Computed values

With G0W0@r2SCAN, we obtain for BaCaNb2O6 in No. 155 a quasiparticle band narrowing at the Fermi energy (G₀W₀ on top of r²SCAN) of 7 %, an occupied bandwidth from G₀W₀ on top of r²SCAN of 0.98 eV and a G0W0 quasiparticle weight at the Fermi level (r2SCAN starting point) of 0.63. With r²SCAN, we obtain for Be3SeS2 in Cmc21 a Debye sound velocity of 5.05 km/s, a maximum speed of sound in any direction of 8.29 km/s, a min. single-crystal sound speed (all directions) of 4.20 km/s, a characteristic acoustic impedance of the polycrystalline material of 23.3 MRayl and a minimum lattice thermal conductivity at 300 K (Cahill model) of 1.21 W/(m K).